First-principles data

- KH4MnO2Cl3 (P-1): r2SCAN50 computed largest energy gap near the Fermi level 8.471 eV, computed gap between the highest occupied and lowest unoccupied levels 8.471 eV, largest local magnetic moment (spin contribution) 4.508 μ_B
- SnSi7Ge8 (P-4m2), B substituting for Si (site 3 of 4), 1 in 14: r²SCAN computed largest energy gap near the Fermi level 0.202 eV, computed gap between the highest occupied and lowest unoccupied levels 0.000 eV
- Cu2PtC6N8H6 (P-3m1): HSE06+D3(BJ) computed largest energy gap near the Fermi level 3.847 eV, computed gap between the highest occupied and lowest unoccupied levels 3.847 eV
- Cs3KAu2P2 (cesium potassium gold phosphide) (Pm), neutral Au vacancy (V_{Au}), 32-atom cell: PBEsol (remark: doubtful: the moment doesn't fit the electron count, so bands are partly filled on this k-mesh) computed largest energy gap near the Fermi level 0.739 eV, computed gap between the highest occupied and lowest unoccupied levels 0.000 eV